Crystal	Symmetry	Case	Functional	Result
Bi2O2Te	I4/mmm	(100) surface, 7.9 Å film	DFT-PBE	conduction band minimum below the vacuum level 3.5 eV
CaMg2Bi2	P-3m1	(11-20) surface plane, 7.2 Å film	PET-OMAD-S (machine-learned potential)	surface energy per unit area 0.6 J m-2